crystal; symmetry; system; method; result
Ba2HgO2Br2; No. 12; uniaxial strain ε = +2.4% along [001]; GGA-PBEsol; "lowest ω_opt(Γ) (< 0 if imaginary) 59.10 1/cm; mean electronic dielectric constant ε_∞ 3.995; polarization-averaged long-wavelength refractive index 1.999"
ordered Si0.25Ge0.75; No. 160; (0001) plane strained biaxially by -3%; r2SCAN meta-GGA; lowest ω_opt(Γ) (< 0 if imaginary) 58.43 1/cm
Li2HfCl6; No. 162; -; HSE06+D3; lowest ω_opt(Γ) (< 0 if imaginary) 86.30 1/cm
Ge2BiInSe5; No. 8; -; r2SCAN meta-GGA; lowest ω_opt(Γ) (< 0 if imaginary) -70.94 1/cm
HfRu2B2; I4/mmm; -; HSE06 hybrid DFT; lowest ω_opt(Γ) (< 0 if imaginary) 94.69 1/cm
SrTiNb2O8; No. 12; using the SrGeNb2O8 cell parameters; HSE06 hybrid DFT; lowest ω_opt(Γ) (< 0 if imaginary) 56.66 1/cm
Hf2SnSSe5; No. 8; +3% axial strain along [010] at fixed cross-section; rVV10; lowest ω_opt(Γ) (< 0 if imaginary) 37.63 1/cm
CaZnPN; No. 129; -; MACE-MPA-0 (machine-learned potential); lowest ω_opt(Γ) (< 0 if imaginary) 73.97 1/cm